DFT results

Task: estimate the PBE0-D3(BJ)//ωB97X-D3(BJ) result for the gas-phase EI fragmentation pathway BCl$_{2}$(PH$_{3}$) + e⁻ → BCl(PH$_{3}$) + Cl⁺ + 2e⁻ (remark: not checked against measurements; a ground state's spin is unsure; a ligand is only loosely held, with no true bond).
Answer: thermodynamic threshold energy at 0 K 17.67 eV

Task: estimate the CCSD(T)//ωB97X-D3(BJ) result for the dissociation of gas-phase AlBr$_{3}$(CO) on electron capture into neutral Br and a loose fragment complex of overall formula AlBr$_{2}$(CO)⁻ (remark: not checked against measurements).
Answer: thermodynamic threshold energy at 0 K 2.05 eV

Task: estimate the PBE0-D3(BJ)//ωB97X-D3(BJ) result for the gas-phase dissociative ionization e⁻ + RhCp(CO) → Rh(CO)⁺ + Cp + 2 e⁻ (remark: not checked against measurements; a ground state's spin is unsure).
Answer: thermodynamic threshold energy at 0 K 10.70 eV

Task: estimate the ωB97M-V//ωB97X-D3(BJ) result for the formation of the CI$_{3}$⁺/Br⁻ ion pair in electron collisions with free CBrI$_{3}$ molecules (remark: not checked against measurements).
Answer: thermodynamic threshold energy at 0 K 6.44 eV

Q: What does B2GP-PLYP-D3(BJ)//ωB97X-D3(BJ) give for the reaction Ga(NCO)$_{2}$(g) + e⁻ → Ga(NCO)⁺(g) + NCO(g) + 2e⁻ (remark: not checked against measurements)?
A: The thermodynamic threshold energy at 0 K is 11.96 eV.

Q: What does PBE0-D3(BJ)//ωB97X-D3(BJ) give for the gas-phase dissociative electron attachment e⁻ + ZnHMe → ZnMe⁻ + H (remark: not checked against measurements)?
A: The thermodynamic threshold energy at 0 K is 2.48 eV.

Task: estimate the PBE0-D3(BJ)//ωB97X-D3(BJ) result for the gas-phase dissociative electron attachment e⁻ + PhCOOH → C7H5O (SMILES O=[C]c1ccccc1) + OH⁻ (parent molecule: benzoic acid) (remark: not checked against measurements).
Answer: thermodynamic threshold energy at 0 K 3.04 eV

Task: estimate the PBE0-D3(BJ)//ωB97X-D3(BJ) result for gas-phase negative ion formation via e⁻ + SiFI3 → SiFI2 + I⁻ (remark: not checked against measurements).
Answer: thermodynamic threshold energy at 0 K -0.01 eV